Relaxed structures from a DFT study of these cases:
- an S vacancy with added 2 F near the interface of amorphous HfO2 on monolayer WS2
- an S vacancy near the interface of amorphous HfO2 on monolayer WS2

They can include metastable forms and reference structures, such as a clean host or a free molecule. Learned potentials proposed many of the starting structures, and made any amorphous part.

A periodic cell (F2H8Hf46O96S31W16, charge -3, net moment 1 μB), relaxed in HSE06+D3(BJ):
199
Lattice="12.6808 0 0 0 10.9819 0 0 0 19.6542" pbc="T T T"
S 4.147 1.478 1.277
S 2.579 9.656 1.29
S 0.944 1.471 1.375
S 1.01 6.903 1.384
S 4.19 6.962 1.409
S 12.069 9.729 1.403
S 7.328 1.45 1.524
S 10.514 1.493 1.517
S 2.664 4.167 1.473
S 5.745 4.188 1.488
S 8.953 4.207 1.505
S 12.107 4.188 1.461
S 10.522 6.939 1.46
S 7.373 6.99 1.46
S 8.933 9.743 1.499
S 5.798 9.858 1.52
W 2.588 0.53 2.774
W 1.007 8.765 2.884
W 4.151 8.819 2.915
W 12.125 0.55 2.999
W 5.59 0.755 3.043
W 4.224 3.127 3.014
W 1.036 3.262 2.982
W 7.362 3.311 3.039
W 12.133 6.03 2.986
W 2.618 6.05 2.963
W 5.765 6.086 2.984
W 8.935 6.051 3.028
W 7.357 8.803 3.022
W 10.539 8.784 2.986
W 8.962 0.555 3.06
W 10.541 3.312 3.062
S 2.574 9.737 4.399
S 1.147 1.416 4.482
S 2.655 4.171 4.519
S 5.758 4.26 4.544
S 1.05 6.976 4.497
S 4.171 7.015 4.501
S 10.553 6.958 4.545
S 8.951 9.672 4.547
S 12.163 9.666 4.487
S 5.688 9.802 4.518
S 7.348 1.482 4.598
S 10.563 1.46 4.614
S 8.937 4.234 4.601
S 12.176 4.218 4.559
S 7.332 6.98 4.564
F 4.665 1.834 4.653
F 3.329 0.369 6.22
H 9.005 10.105 6.675
H 11.428 7.51 6.802
H 8.995 3.398 7.162
O 11.96 10.675 7.254
O 12.1 2.562 7.391
O 12.212 7.561 7.357
O 9.217 10.717 7.386
Hf 10.765 1.185 7.499
O 2.757 2.543 7.5
H 6.324 5.431 7.474
O 6.819 6.254 7.601
O 1.539 4.842 7.695
O 3.675 6.488 7.777
O 8.954 2.811 7.931
O 5.419 3.865 7.911
O 4.409 9.714 7.949
O 1.982 9.725 7.981
Hf 3.207 0.59 8.109
O 5.284 1.076 8.296
Hf 3.592 4.535 8.32
Hf 1.04 2.935 8.449
O 11.026 5.005 8.367
Hf 0.078 9.328 8.394
Hf 0.103 5.884 8.601
O 7.633 8.937 8.553
Hf 6.687 2.575 8.696
Hf 3.306 8.171 8.652
Hf 6.052 10.189 8.895
O 1.314 7.54 9.127
O 1.163 1.09 9.203
O 7.59 0.647 9.308
Hf 7.268 6.99 9.311
O 10.515 0.723 9.425
Hf 9.183 10.027 9.428
O 9.183 6.424 9.501
O 10.78 8.82 9.466
O 7.57 4.392 9.632
O 5.394 8.009 9.64
Hf 9.682 4.392 9.658
O 2.921 3.221 9.815
O 0.539 4.3 9.928
O 3.253 0.135 10.295
O 3.847 5.453 10.266
O 0.492 9.754 10.369
O 12.27 6.563 10.542
O 6.055 2.512 10.576
O 11.175 3.182 10.643
O 3.129 8.255 10.772
O 5.885 10.532 10.832
O 8.53 8.52 10.92
Hf 10.296 7.345 10.988
Hf 1.333 0.542 11.123
O 8.642 2.617 11.062
O 6.583 6.18 11.175
Hf 0.938 8.009 11.207
Hf 10.411 1.527 11.332
Hf 4.701 6.943 11.305
O 10.332 5.332 11.427
O 8.98 10.896 11.355
Hf 7.208 1.03 11.459
Hf 3.104 3.994 11.602
Hf 6.953 4.12 11.619
Hf 12.27 4.676 11.697
Hf 4.104 10.169 11.844
O 1.594 5.331 12.057
O 12.152 0.757 12.197
O 1.901 2.258 12.178
O 11.719 8.283 12.186
O 5.042 4.156 12.428
O 5.265 8.572 12.534
O 2.129 10.206 12.478
Hf 8.365 9.271 12.816
O 4.621 0.575 13.092
O 6.981 2.374 13.095
O 8.303 4.639 13.098
O 9.382 7.373 13.054
O 1.626 7.843 13.053
O 3.859 6.466 13.165
O 7.221 10.833 13.216
O 9.916 1.673 13.321
O 12.392 3.561 13.426
O 10.053 9.811 13.576
O 12.277 6.135 13.696
O 2.901 3.983 13.793
Hf 1.894 6.046 14.033
Hf 11.301 0.345 14.136
Hf 11.159 7.928 14.108
Hf 1.422 2.563 14.178
Hf 8.644 2.972 14.332
O 6.135 5.933 14.259
Hf 8.163 6.258 14.449
Hf 5.105 7.7 14.357
O 7.28 8.283 14.428
Hf 1.714 9.423 14.398
Hf 5.988 0.859 14.477
Hf 4.761 4.445 14.531
O 12.366 9.574 14.568
O 1.82 0.505 14.7
O 3.653 9.061 14.886
O 4.899 2.465 15.195
Hf 11.671 4.755 15.214
O 10.105 6.143 15.191
O 12.549 1.721 15.37
O 1.045 4.544 15.368
O 1.431 7.517 15.399
O 10.297 3.239 15.492
O 3.555 5.843 15.52
O 7.631 1.746 15.584
O 7.918 4.5 15.554
O 5.803 10.282 15.725
O 10.314 0.498 15.821
O 10.075 8.663 15.909
O 2.359 2.556 16.146
O 5.34 7.78 16.375
O 12.099 6.488 16.487
O 7.961 6.909 16.523
O 5.396 4.486 16.634
Hf 7.16 8.855 16.631
Hf 1.39 0.686 16.742
O 1.756 9.641 16.671
Hf 4.005 9.479 16.889
Hf 11.329 2.049 17.058
Hf 4.327 2.417 17.152
O 11.934 4.04 17.186
Hf 10.299 7.084 17.166
O 8.193 10.47 17.167
O 3.441 0.497 17.329
Hf 1.332 3.954 17.329
Hf 0.947 7.698 17.288
O 12.183 0.097 17.435
Hf 7.32 5.03 17.377
Hf 10.377 10.154 17.373
Hf 3.912 5.964 17.503
Hf 7.831 1.494 17.555
O 3.157 7.882 17.814
O 5.899 1.561 17.937
O 1.749 5.89 17.875
O 11.745 8.436 17.949
O 0.647 2.18 18.017
O 7.952 3.384 18.14
O 3.352 3.976 18.059
O 9.849 1.216 18.19
O 9.276 5.618 18.248
O 5.762 9.304 18.181
O 9.129 8.495 18.305
O 5.784 6.04 18.53
H 9.633 4.878 18.743
H 5.933 9.941 18.883
H 5.961 6.678 19.227
H 9.037 8.412 19.257

A periodic cell (F2H8Hf46O96S31W16, charge -4), relaxed in HSE06+D3(BJ):
199
Lattice="12.6808 0 0 0 10.9819 0 0 0 19.6542" pbc="T T T"
S 4.171 1.47 1.215
S 2.613 9.656 1.256
S 0.982 1.48 1.352
S 12.159 4.195 1.445
S 1.05 6.914 1.358
S 10.57 6.942 1.443
S 4.235 6.979 1.385
S 7.426 6.994 1.433
S 12.112 9.741 1.386
S 7.389 1.456 1.503
S 10.565 1.506 1.502
S 2.744 4.173 1.478
S 5.787 4.198 1.483
S 8.998 4.209 1.496
S 8.99 9.747 1.481
S 5.852 9.9 1.519
W 2.625 0.527 2.735
W 2.66 6.081 2.941
W 1.048 8.773 2.862
W 4.187 8.836 2.88
W 9.024 0.556 3.044
W 12.173 0.562 2.983
W 5.619 0.842 3.029
W 4.307 3.066 3.003
W 1.09 3.266 2.96
W 7.411 3.313 3.033
W 12.184 6.038 2.969
W 5.812 6.116 2.964
W 8.982 6.057 3.013
W 7.411 8.802 2.998
W 10.59 8.788 2.968
W 10.593 3.321 3.05
S 2.62 9.748 4.37
S 1.204 1.423 4.457
S 2.729 4.182 4.485
S 12.236 4.224 4.541
S 5.805 4.291 4.537
S 1.095 6.989 4.484
S 4.216 7.044 4.473
S 10.603 6.963 4.528
S 9 9.673 4.525
S 12.211 9.676 4.47
S 5.74 9.832 4.475
S 7.423 1.48 4.599
S 10.613 1.467 4.604
S 8.985 4.24 4.59
S 7.38 6.989 4.55
F 4.747 1.841 4.686
F 3.327 0.38 6.232
H 11.483 7.509 6.732
H 8.996 10.107 6.657
H 8.962 3.391 7.152
O 11.952 10.681 7.264
O 12.077 2.566 7.417
H 6.308 5.446 7.441
O 12.213 7.562 7.358
O 9.205 10.702 7.385
Hf 10.745 1.185 7.472
O 2.743 2.547 7.515
O 6.799 6.262 7.611
O 1.522 4.842 7.707
O 3.66 6.487 7.791
O 8.93 2.821 7.935
O 5.404 3.862 7.925
O 1.969 9.727 7.993
O 4.393 9.714 7.962
Hf 3.195 0.593 8.113
O 5.27 1.077 8.308
Hf 3.576 4.532 8.321
O 11.014 5.009 8.378
Hf 0.065 9.328 8.394
Hf 1.024 2.937 8.459
Hf 0.089 5.888 8.604
O 7.616 8.934 8.565
Hf 6.674 2.575 8.696
Hf 3.292 8.171 8.658
Hf 6.039 10.189 8.9
O 1.301 7.54 9.14
O 1.151 1.092 9.213
O 7.575 0.644 9.311
Hf 7.251 6.987 9.318
O 10.487 0.732 9.413
Hf 9.17 10.028 9.423
O 9.168 6.424 9.506
O 10.768 8.82 9.473
O 7.553 4.396 9.641
O 5.379 8.008 9.65
Hf 9.666 4.391 9.659
O 2.909 3.222 9.825
O 0.526 4.301 9.939
O 3.241 0.137 10.308
O 3.83 5.455 10.276
O 0.478 9.755 10.373
O 12.255 6.564 10.548
O 6.044 2.51 10.581
O 11.158 3.184 10.649
O 3.115 8.257 10.781
O 5.87 10.531 10.839
O 8.517 8.518 10.928
Hf 10.28 7.346 10.993
Hf 1.322 0.541 11.129
O 8.627 2.614 11.062
O 6.568 6.179 11.186
Hf 0.923 8.012 11.215
Hf 10.395 1.523 11.325
Hf 4.686 6.943 11.314
O 10.316 5.333 11.431
O 8.966 10.894 11.356
Hf 7.195 1.028 11.464
Hf 3.089 3.998 11.609
Hf 6.938 4.117 11.626
Hf 12.253 4.678 11.702
Hf 4.09 10.167 11.854
O 1.577 5.332 12.068
O 12.136 0.756 12.193
O 1.888 2.257 12.187
O 11.705 8.282 12.191
O 5.026 4.151 12.434
O 5.251 8.572 12.543
O 2.114 10.202 12.486
Hf 8.348 9.265 12.824
O 4.609 0.565 13.108
O 6.967 2.369 13.101
O 8.29 4.633 13.101
O 9.369 7.369 13.059
O 1.61 7.842 13.062
O 3.842 6.467 13.171
O 7.209 10.831 13.225
O 9.901 1.671 13.318
O 12.378 3.562 13.43
O 10.038 9.809 13.576
O 12.261 6.135 13.703
O 2.886 3.983 13.801
Hf 1.881 6.047 14.044
Hf 11.286 0.345 14.134
Hf 11.143 7.927 14.116
Hf 1.406 2.563 14.185
Hf 8.626 2.965 14.342
O 6.119 5.929 14.257
Hf 5.094 7.699 14.369
O 7.265 8.275 14.433
Hf 1.7 9.42 14.41
Hf 5.978 0.848 14.496
Hf 4.746 4.442 14.541
Hf 8.147 6.253 14.453
O 12.35 9.574 14.567
O 1.803 0.502 14.703
O 3.637 9.055 14.899
O 4.88 2.458 15.198
Hf 11.654 4.753 15.222
O 10.09 6.137 15.196
O 12.531 1.72 15.368
O 1.03 4.545 15.374
O 1.407 7.516 15.41
O 10.283 3.236 15.492
O 3.541 5.845 15.524
O 7.616 1.741 15.596
O 7.899 4.494 15.553
O 5.787 10.269 15.739
O 10.301 0.496 15.816
O 10.062 8.654 15.905
O 2.337 2.555 16.149
O 5.325 7.769 16.381
O 12.08 6.485 16.5
O 7.947 6.896 16.521
O 5.382 4.485 16.627
Hf 1.371 0.684 16.746
Hf 7.148 8.84 16.67
O 1.736 9.638 16.678
Hf 3.995 9.478 16.907
Hf 11.311 2.045 17.061
O 8.184 10.471 17.137
Hf 4.306 2.414 17.158
O 11.916 4.036 17.186
Hf 10.276 7.08 17.173
O 3.422 0.496 17.323
Hf 1.315 3.954 17.338
Hf 0.927 7.697 17.302
O 12.165 0.091 17.426
Hf 7.309 5.02 17.385
Hf 10.357 10.153 17.372
Hf 3.901 5.965 17.513
Hf 7.811 1.481 17.578
O 3.137 7.88 17.813
O 5.878 1.569 17.928
O 1.731 5.891 17.87
O 0.623 2.175 18.011
O 3.334 3.98 18.049
O 11.709 8.437 17.951
O 7.955 3.373 18.126
O 9.836 1.197 18.187
O 5.745 9.297 18.192
O 9.256 5.617 18.251
O 9.069 8.493 18.283
O 5.776 6.022 18.526
H 9.595 4.917 18.816
H 5.886 9.788 19.017
H 8.964 8.437 19.237
H 5.936 6.542 19.32

A periodic cell (F2H8Hf46O96S31W16, charge +2), relaxed in HSE06+D3(BJ):
199
Lattice="12.6808 0 0 0 10.9819 0 0 0 19.6542" pbc="T T T"
S 0.671 1.352 1.428
S 3.866 1.383 1.405
S 2.283 4.122 1.418
S 5.446 4.136 1.436
S 0.69 6.868 1.425
S 3.875 6.88 1.432
S 2.256 9.638 1.402
S 5.465 9.642 1.448
S 11.766 9.631 1.444
S 7.047 1.371 1.469
S 10.191 1.389 1.525
S 8.619 4.128 1.509
S 11.775 4.11 1.462
S 7.055 6.888 1.496
S 10.192 6.861 1.483
S 8.595 9.647 1.506
W 2.269 0.471 2.944
W 3.861 3.213 2.944
W 5.437 0.474 2.971
W 11.8 0.457 3.026
W 0.711 3.189 2.989
W 7.006 3.205 3.023
W 2.286 5.952 2.97
W 5.445 5.961 3.004
W 11.803 5.953 3
W 0.695 8.704 2.972
W 3.853 8.735 2.971
W 7.005 8.711 3.031
W 10.206 8.699 3.013
W 8.601 0.475 3.064
W 10.209 3.222 3.057
W 8.613 5.962 3.05
F 3.864 1.389 4.158
S 0.737 1.367 4.537
S 2.304 4.105 4.525
S 5.398 4.113 4.542
S 0.727 6.87 4.521
S 3.849 6.897 4.523
S 11.806 9.59 4.535
S 2.275 9.651 4.516
S 6.968 1.383 4.582
S 10.217 1.377 4.597
S 8.594 4.127 4.595
S 11.833 4.135 4.563
S 7.004 6.881 4.579
S 10.225 6.871 4.574
S 8.602 9.59 4.558
S 5.4 9.657 4.553
F 2.727 1.261 6.5
H 8.902 9.915 6.715
H 11.427 7.863 6.8
H 8.995 3.402 7.106
O 12.01 2.503 7.246
O 12.27 7.762 7.248
O 12.055 10.664 7.164
O 9.299 10.544 7.318
Hf 10.746 1.065 7.413
H 6.375 5.426 7.458
O 6.897 6.24 7.551
O 3.644 6.537 7.667
O 4.505 9.761 7.825
O 8.939 2.804 7.864
O 5.418 3.927 7.864
O 1.48 4.737 7.976
O 2.111 9.819 7.985
Hf 3.333 0.518 8.197
O 5.38 1.078 8.165
Hf 3.639 4.686 8.392
Hf 0.146 6.139 8.401
O 11.434 4.763 8.514
O 7.73 8.879 8.525
Hf 0.191 9.495 8.494
Hf 6.733 2.62 8.631
O 2.843 2.656 8.62
Hf 3.424 8.21 8.639
Hf 0.426 3.026 8.809
Hf 6.192 10.177 8.823
O 1.401 7.648 9.034
O 7.687 0.631 9.224
O 10.6 0.642 9.34
O 0.87 1.139 9.321
Hf 7.384 6.914 9.288
O 9.368 6.34 9.392
O 10.928 8.776 9.45
Hf 9.295 9.943 9.405
O 5.444 7.977 9.549
O 7.646 4.45 9.608
Hf 9.768 4.308 9.688
O 3.593 3.007 9.793
O 3.273 0.179 10.235
O 3.764 5.501 10.246
O 11.499 3.068 10.378
O 12.428 6.443 10.39
O 6.219 2.517 10.518
O 1.166 3.871 10.535
O 0.646 9.709 10.467
O 3.216 8.268 10.741
O 5.972 10.55 10.732
O 8.897 2.67 10.915
O 8.667 8.454 10.866
Hf 10.413 7.268 10.959
O 6.637 6.21 11.13
Hf 1.376 0.552 11.194
Hf 1.074 7.893 11.219
Hf 10.558 1.493 11.251
Hf 4.757 6.95 11.322
O 9.115 10.883 11.284
Hf 7.332 1.019 11.376
O 10.486 5.217 11.392
Hf 2.977 3.998 11.612
Hf 6.978 4.15 11.608
Hf 12.457 4.691 11.797
Hf 4.204 10.221 11.809
O 1.684 5.606 12.076
O 11.845 8.155 12.117
O 12.25 0.766 12.202
O 2.14 2.167 12.286
O 5.075 4.242 12.349
O 5.349 8.612 12.468
O 2.303 10.282 12.523
Hf 8.495 9.271 12.765
O 4.799 0.651 12.967
O 7.138 2.405 12.977
O 8.37 4.69 13.039
O 9.512 7.363 13.006
O 1.715 7.929 13.077
O 7.349 10.846 13.125
O 10.026 1.708 13.226
O 3.979 6.545 13.218
O 12.561 3.54 13.411
O 10.181 9.812 13.522
O 2.943 4.087 13.722
O 12.38 6.117 13.698
Hf 11.379 0.386 14.14
Hf 1.99 6.128 14.087
Hf 11.276 7.955 14.083
Hf 1.581 2.554 14.237
Hf 8.78 3.027 14.258
O 6.234 5.989 14.267
Hf 5.253 7.802 14.338
Hf 6.119 0.91 14.392
Hf 8.279 6.291 14.424
O 7.419 8.318 14.375
Hf 1.821 9.486 14.415
Hf 4.835 4.525 14.481
O 12.467 9.628 14.509
O 1.992 0.536 14.765
O 3.749 9.068 14.892
O 5.008 2.52 15.116
O 10.227 6.2 15.177
Hf 11.782 4.787 15.26
O 12.678 1.72 15.378
O 10.423 3.258 15.448
O 1.148 4.566 15.395
O 1.481 7.575 15.422
O 7.755 1.79 15.48
O 8.06 4.54 15.522
O 3.609 5.826 15.552
O 5.937 10.292 15.589
O 10.405 0.54 15.822
O 10.231 8.71 15.899
O 2.504 2.601 16.166
O 5.459 7.83 16.383
O 12.203 6.475 16.546
O 8.075 6.979 16.514
O 5.5 4.503 16.616
Hf 7.258 8.933 16.563
O 1.863 9.665 16.714
Hf 1.527 0.708 16.791
Hf 4.094 9.492 16.881
Hf 11.457 2.065 17.058
Hf 4.475 2.459 17.098
O 12.043 4.038 17.217
Hf 10.402 7.121 17.154
O 8.316 10.503 17.167
O 3.575 0.531 17.346
Hf 7.418 5.076 17.328
Hf 1.047 7.717 17.321
Hf 7.987 1.552 17.445
Hf 1.453 3.983 17.353
Hf 10.501 10.175 17.371
O 12.29 0.131 17.467
Hf 4.011 5.97 17.507
O 6.047 1.527 17.882
O 1.863 5.909 17.942
O 3.285 7.906 17.854
O 11.877 8.459 17.975
O 0.796 2.205 18.065
O 8.004 3.424 18.126
O 3.492 3.977 18.103
O 5.875 9.542 18.118
O 9.953 1.286 18.191
O 9.385 5.636 18.234
O 9.305 8.545 18.35
H 6.037 10.462 18.377
O 5.879 6.09 18.54
H 9.777 4.826 18.569
H 6.076 6.908 19
H 9.314 8.372 19.291

A periodic cell (H8Hf46O96S32W16), relaxed in r2SCAN+rVV10:
198
Lattice="12.6808 0 0 0 10.9819 0 0 0 19.6542" pbc="T T T"
S 1.398 1.394 1.531
S 4.546 1.399 1.535
S 7.716 1.394 1.503
S 10.914 1.399 1.53
S 6.13 4.135 1.516
S 9.326 4.121 1.512
S 12.503 4.125 1.52
S 1.404 6.879 1.514
S 4.54 6.898 1.546
S 7.718 6.881 1.494
S 10.911 6.867 1.481
S 2.989 9.643 1.523
S 6.134 9.641 1.536
S 12.51 9.638 1.485
S 9.322 9.651 1.507
S 2.971 4.134 1.554
W 9.312 5.968 3.049
W 10.923 8.706 3.034
W 2.971 0.48 3.105
W 6.14 0.484 3.092
W 9.307 0.488 3.069
W 12.493 0.466 3.082
W 1.39 3.216 3.112
W 4.562 3.223 3.104
W 7.727 3.225 3.067
W 10.91 3.23 3.091
W 2.975 5.969 3.104
W 6.144 5.971 3.077
W 12.494 5.966 3.069
W 1.399 8.711 3.068
W 4.561 8.722 3.102
W 7.726 8.71 3.062
S 7.727 1.403 4.644
S 10.884 1.384 4.643
S 6.159 4.148 4.645
S 9.31 4.151 4.634
S 1.387 6.888 4.65
S 7.739 6.887 4.624
S 10.889 6.883 4.6
S 9.331 9.604 4.583
S 12.492 9.602 4.613
S 1.369 1.375 4.66
S 4.56 1.393 4.67
S 2.984 4.14 4.678
S 12.484 4.156 4.656
S 4.573 6.885 4.659
S 2.967 9.622 4.659
S 6.161 9.629 4.658
H 9.049 10.09 6.705
H 11.27 7.421 7.018
O 2.521 2.025 7.241
H 9.046 3.397 7.176
O 12.088 2.562 7.348
O 11.921 10.643 7.285
H 6.324 5.414 7.438
O 12.157 7.498 7.393
O 9.172 10.775 7.373
Hf 10.75 1.183 7.57
O 1.621 4.75 7.626
O 6.737 6.287 7.562
O 3.67 6.608 7.638
O 5.357 3.861 7.796
O 4.338 9.775 7.836
O 8.971 2.798 7.939
O 1.936 9.761 7.984
Hf 3.129 0.506 8.338
O 5.198 1.077 8.277
Hf 3.625 4.715 8.281
Hf 1.071 2.839 8.357
O 11.042 4.967 8.366
Hf 0.001 9.273 8.43
O 7.593 8.954 8.496
Hf 0.134 5.805 8.587
Hf 6.617 2.577 8.675
Hf 3.286 8.201 8.657
Hf 6.007 10.189 8.867
O 1.329 7.494 9.081
O 7.527 0.662 9.269
O 1.067 1.098 9.315
Hf 7.229 7.019 9.278
O 9.142 6.416 9.442
O 10.73 8.83 9.432
Hf 9.125 10.041 9.428
O 10.496 0.704 9.466
O 3.013 3.182 9.593
O 7.498 4.396 9.576
Hf 9.632 4.384 9.633
O 5.325 8.065 9.595
O 0.63 4.244 9.927
O 3.729 5.544 10.165
O 3.196 0.167 10.341
O 0.474 9.684 10.383
O 5.974 2.528 10.54
O 12.213 6.529 10.465
O 11.152 3.176 10.6
O 3.088 8.273 10.791
O 5.819 10.554 10.8
O 8.467 8.522 10.871
O 8.586 2.643 11.029
Hf 10.239 7.336 10.964
O 6.532 6.213 11.118
Hf 1.195 0.509 11.211
Hf 0.911 7.914 11.201
Hf 10.338 1.556 11.346
Hf 4.647 6.947 11.327
O 8.904 10.914 11.338
Hf 7.13 1.054 11.448
O 10.28 5.322 11.404
Hf 2.962 3.986 11.451
Hf 6.873 4.152 11.575
Hf 12.226 4.66 11.657
Hf 4.066 10.168 11.878
O 1.545 5.433 11.981
O 1.819 2.293 12.108
O 12.073 0.748 12.227
O 11.667 8.248 12.153
O 4.908 4.258 12.289
O 5.275 8.586 12.507
O 2.104 10.231 12.515
Hf 8.292 9.284 12.785
O 9.312 7.381 13.013
O 4.571 0.614 13.072
O 6.886 2.429 13.06
O 8.227 4.671 13.055
O 1.543 7.877 13.061
O 3.792 6.546 13.172
O 7.169 10.867 13.206
O 9.838 1.687 13.326
O 12.339 3.568 13.39
O 9.987 9.819 13.549
O 2.819 4.018 13.696
O 12.227 6.141 13.669
Hf 1.828 6.064 14.013
Hf 11.094 7.929 14.087
Hf 11.213 0.351 14.168
Hf 1.366 2.587 14.162
O 6.06 5.948 14.216
Hf 8.571 3.012 14.306
Hf 8.094 6.278 14.416
Hf 5.07 7.746 14.36
O 7.229 8.31 14.421
Hf 1.647 9.444 14.409
Hf 5.933 0.883 14.472
Hf 4.677 4.462 14.462
O 12.288 9.575 14.585
O 1.754 0.537 14.692
O 3.602 9.095 14.862
O 4.827 2.501 15.155
Hf 11.603 4.772 15.192
O 10.034 6.161 15.156
O 0.981 4.556 15.345
O 12.481 1.756 15.374
O 1.42 7.524 15.405
O 10.222 3.264 15.487
O 7.851 4.522 15.536
O 3.476 5.811 15.502
O 7.561 1.785 15.561
O 5.752 10.291 15.694
O 10.218 0.534 15.842
O 9.952 8.706 15.906
O 2.309 2.592 16.132
O 12.026 6.557 16.417
O 5.29 7.789 16.39
O 7.894 6.922 16.5
O 5.332 4.498 16.627
Hf 7.13 8.886 16.614
Hf 1.324 0.718 16.741
O 1.686 9.667 16.67
Hf 3.943 9.507 16.873
Hf 11.261 2.089 17.065
Hf 4.277 2.462 17.121
Hf 10.208 7.104 17.131
O 11.867 4.091 17.184
O 8.118 10.522 17.198
O 3.387 0.529 17.323
Hf 1.27 3.984 17.315
Hf 0.869 7.727 17.269
O 12.11 0.121 17.437
Hf 7.241 5.066 17.354
Hf 10.297 10.176 17.386
Hf 7.787 1.554 17.53
Hf 3.849 5.986 17.47
O 3.112 7.91 17.83
O 5.842 1.569 17.946
O 1.667 5.923 17.873
O 0.588 2.215 18.038
O 11.64 8.456 17.961
O 3.292 3.998 18.078
O 9.786 1.276 18.224
O 7.87 3.435 18.174
O 5.699 9.425 18.17
O 9.212 5.654 18.256
O 8.984 8.497 18.279
O 5.716 6.096 18.541
H 5.895 10.291 18.558
H 9.588 4.862 18.657
H 5.876 6.915 19.027
H 8.859 8.317 19.216
